DFT results

We ran r2SCAN+SOC on a neutral Zn vacancy (V_{Zn}) in SrPd2ZnGa [I-4m2] (25-atom cell, from the pure elements) (remark: doubtful: it includes the strain energy of another functional's geometry) and found that its ΔE_f is 1.19 eV.
When a neutral Al vacancy (V_{Al}) in Ti2AlC [R-3m] (28-atom cell, from the pure elements) is calculated with HSE06 (remark: doubtful: it includes the strain energy of another functional's geometry), the ΔE_f is 2.50 eV.
When a neutral Zr vacancy (8-fold site) in Zr5Pb3As [P63/mcm] (36-atom cell, from the pure elements) is calculated with SevenNet-0 (machine-learned potential), the ΔE_f is 1.27 eV.
We ran HSE06 on neutral antisite Au on the Cu sublattice (Au_{Cu}) in LaAuCu4 [F-43m] (24-atom cell, from the pure elements) (remark: doubtful: it includes the strain energy of another functional's geometry) and found that its ΔE_f is -0.39 eV.
When a neutral Sn vacancy (V_{Sn}) in Y4CSn2 [I4/mmm] (35-atom cell, from the pure elements) is calculated with PBEsol, the ΔE_f is 3.56 eV.
We ran PBEsol on neutral antisite Ta on the Fe sublattice (Ta_{Fe}) in Ta2Fe3Co [R-3m] (24-atom cell, from the pure elements) and found that its ΔE_f is 0.95 eV.
We ran MACE-MPA-0 (machine-learned potential) on neutral antisite Au on the Pd sublattice (Au_{Pd}) (4-fold site) in Ba2Pd3AuSn4 [P-4m2] (30-atom cell, from the pure elements) and found that its ΔE_f is 0.16 eV.
We ran PET-OMat-S (machine-learned potential) on neutral antisite Ir on the Y sublattice (Ir_{Y}) in CaYIr4 [F-43m] (24-atom cell, from the pure elements) and found that its ΔE_f is 4.49 eV.
When neutral antisite W on the Ti sublattice (W_{Ti}) in TiW2Mo4Al [R-3m] (32-atom cell, from the pure elements) is calculated with vdW-DF-C09 (remark: doubtful: it includes the strain energy of another functional's geometry), the ΔE_f is 0.29 eV.
When a neutral Nb vacancy (V_{Nb}) in Nb2InC MAX phase [P6_3/mmc] (32-atom cell, from the pure elements) is calculated with PBEsol, the ΔE_f is 3.52 eV.
When a neutral Y vacancy (V_{Y}) (20-fold site) in Y3Zn2Al7 [R-3m] (48-atom cell, from the pure elements) is calculated with LDA (remark: doubtful: it includes the strain energy of another functional's geometry), the ΔE_f is 2.91 eV.
When a neutral As vacancy (V_{As}) (site 3 of 4) in In2AlAs2Sb [P1] (24-atom cell, from the pure elements) is calculated with vdW-DF3-opt2 (remark: doubtful: it includes the strain energy of another functional's geometry), the ΔE_f is 1.70 eV.